DFT results

Compound & Symmetry & experiment & Method & Remark & Result \\
\hline
monoclinic indium(III) telluride & C2/m & In2Te3 (α, F-43m): band gap = 1.12 eV (thermal gap, Hall effect) & PBE+D3(BJ) & - & calculated band gap Eg 0.00 eV \\
rhombohedral Cd5ZnSe6 & R3 & - & GLLB-SC & - & average electron effective mass 0.10 m0 \\
tetragonal CoCu2Sn & P4mm & - & PET-OMat-S (machine-learned potential) & - & shear modulus (VRH average) 34.11 GPa; Young's modulus (Voigt–Reuss–Hill average) 93.66 GPa; elastic constant C11 142.9 GPa; elastic constant C12 118.2 GPa; elastic constant C13 98.87 GPa; elastic constant C33 190.9 GPa \\
cubic TiGe & F-43m & - & PBE & without LO-TO splitting & highest-frequency Γ mode without LO–TO splitting 244 cm^-1 \\